Relaxed structures from a DFT study of these cases:
- perovskite CaTiO3 with 1 Sr for Ca and 1 Hf for Ti in 8 formula units; one quasi-random cell, stress-free
- perovskite SrHfO3; stress-free

They can include metastable forms, forms that only their symmetry keeps from distorting, and reference structures, such as a clean host or a free molecule. Many lattices were held, and may come from another functional. Learned potentials proposed many of the starting structures, and made any amorphous part.

A crystal, started in the perovskite structure (7 Ca, 1 Hf, 24 O, 1 Sr and 7 Ti atoms), loosely relaxed in PBEsol with the lattice free:
40
Lattice="7.6672 0.0043 -0.0097 0.0043 7.7022 -0.0682 -0.0097 -0.0682 7.6883" pbc="T T T"
Ca 3.863 7.483 0.015
Ca 3.84 3.629 0.168
O 1.552 0.035 1.522
O 3.839 1.622 1.514
O 6.084 -0.002 1.589
O 7.596 5.297 1.605
Hf 1.911 5.738 1.838
Ti 5.675 1.809 1.89
Ti 1.861 1.898 1.944
Ti 5.702 5.661 1.903
O 5.349 3.825 2.149
O 3.894 6.248 2.077
O -0.002 2.184 2.219
O 2.322 3.759 2.191
Sr 7.612 0.082 3.732
Ca 7.59 3.953 3.7
O 2.208 1.563 3.809
O 5.432 1.612 3.811
O 6.035 5.934 3.763
O 1.635 6.033 3.835
Ca 3.812 3.57 3.962
Ca 3.816 7.542 4.01
O 3.841 5.529 5.307
O 1.609 3.801 5.375
O 6.024 3.795 5.431
O 7.648 1.619 5.603
Ti 1.859 5.645 5.709
Ti 5.674 5.651 5.73
Ti 1.904 1.834 5.813
Ti 5.707 1.854 5.776
O 3.823 2.227 5.944
O 5.467 -0.047 6.009
O 2.186 -0.028 6.069
O -0.001 5.921 6.088
Ca 7.601 3.837 7.415
Ca 7.609 0.118 7.527
O 2.317 5.348 7.546
O 1.644 2.221 7.648
O 5.392 5.401 7.599
O 5.99 2.158 7.651

A crystal, started in the perovskite structure (7 Ca, 1 Hf, 24 O, 1 Sr and 7 Ti atoms), relaxed in PBEsol with the lattice free:
40
Lattice="7.691 -0.0063 -0.0674 -0.0063 7.6619 0.0035 -0.0674 0.0035 7.6975" pbc="T T T"
O 2.236 1.585 -0.019
O 5.462 2.191 -0.043
Ca 7.427 3.796 0.05
Ca 3.718 3.804 0.198
O 1.64 3.781 1.432
O 7.596 6.131 1.497
O -0.015 1.605 1.629
O 5.338 0.029 1.743
Ti 5.666 1.919 1.913
Hf 1.885 5.756 1.929
Ti 1.826 1.955 1.979
O 6.179 3.841 2.049
Ti 5.745 5.706 1.953
O 3.835 2.319 2.173
O 3.879 5.352 2.243
O 2.201 0.081 2.331
Ca 4.003 0.021 3.754
Sr 0.018 0.052 3.769
O 5.959 1.736 3.812
O 1.595 2.293 3.835
O 6.021 5.947 3.81
O 1.543 5.371 3.915
Ca 3.618 3.815 4.033
Ca 7.469 3.821 4.043
O 3.804 1.633 5.45
O 3.814 6.023 5.399
O 5.517 3.831 5.455
O 1.594 7.661 5.589
Ti 5.664 1.922 5.761
Ti 5.631 5.733 5.798
Ti 1.819 5.759 5.806
Ti 1.872 1.952 5.863
O 5.936 0.008 6.03
O 2.256 3.82 6.031
O -0.043 2.187 6.07
O -0.041 5.472 6.131
Ca 3.913 0.023 7.506
Ca 0.086 0.056 7.552
O 5.338 5.48 7.649
O 2.245 6.087 7.643

A crystal, started in the perovskite structure (7 Ca, 1 Hf, 24 O, 1 Sr and 7 Ti atoms), relaxed in r2SCAN+rVV10 with the lattice free:
40
Lattice="7.6977 -0.0054 -0.0573 -0.0054 7.674 0.0031 -0.0572 0.0031 7.7036" pbc="T T T"
O 2.232 1.595 -0.016
O 5.468 2.179 -0.034
Ca 7.447 3.81 0.052
Ca 3.729 3.81 0.192
O 1.645 3.786 1.449
O 7.606 6.122 1.511
O -0.014 1.607 1.635
O 5.356 0.021 1.761
Ti 5.685 1.936 1.926
Hf 1.891 5.762 1.933
Ti 1.836 1.955 1.978
Ti 5.747 5.731 1.953
O 6.176 3.842 2.051
O 3.842 2.309 2.178
O 3.884 5.363 2.246
O 2.203 0.077 2.322
Sr 0.017 0.047 3.782
Ca 3.997 0.029 3.77
O 5.966 1.749 3.825
O 1.607 2.29 3.84
O 6.028 5.94 3.822
O 1.552 5.388 3.92
Ca 3.641 3.819 4.035
Ca 7.486 3.828 4.043
O 3.823 6.024 5.411
O 3.815 1.651 5.465
O 5.532 3.838 5.485
O 1.625 0.004 5.588
Ti 5.68 1.93 5.778
Ti 5.65 5.747 5.804
Ti 1.84 5.763 5.813
Ti 1.883 1.949 5.864
O 5.942 0.008 6.029
O 2.25 3.83 6.041
O -0.037 2.183 6.072
O -0.035 5.498 6.134
Ca 3.923 0.026 7.532
Ca 0.087 0.049 7.562
O 5.353 5.501 7.663
O 2.249 6.093 7.653

A crystal, started in the perovskite structure (7 Ca, 1 Hf, 24 O, 1 Sr and 7 Ti atoms), relaxed in LDA with the lattice free:
40
Lattice="7.6092 -0.0066 -0.0713 -0.0066 7.5869 0.0029 -0.0713 0.0029 7.62" pbc="T T T"
O 2.204 1.56 -0.007
O 5.374 2.173 -0.042
Ca 7.339 3.775 0.037
O 5.332 5.411 -0.047
Ca 3.681 3.765 0.211
O 1.59 3.736 1.405
O 7.555 1.559 1.54
O 7.5 6.071 1.467
O 5.249 0.012 1.714
Ti 5.696 1.893 1.865
Hf 1.858 5.689 1.913
Ti 5.667 5.67 1.902
Ti 1.894 1.939 1.964
O 6.103 3.793 2.029
O 3.759 2.29 2.163
O 3.825 5.267 2.225
O 2.158 0.075 2.334
Sr 0.027 0.049 3.726
Ca 3.983 0.035 3.703
O 5.88 1.702 3.771
O 1.559 2.283 3.812
O 5.943 5.897 3.773
O 1.502 5.309 3.882
Ca 3.59 3.772 3.996
Ca 7.381 3.786 3.995
O 3.757 5.982 5.339
O 3.751 1.612 5.39
O 5.449 3.794 5.392
O 1.572 0.009 5.53
Ti 5.62 1.909 5.698
Ti 1.837 5.698 5.741
Ti 5.603 5.686 5.723
Ti 1.863 1.926 5.785
O 7.55 2.172 5.948
O 5.875 0.009 5.983
O 2.24 3.793 5.982
O -0.058 5.423 6.073
Ca 3.879 0.029 7.401
Ca 0.123 0.052 7.467
O 2.209 6.051 7.571
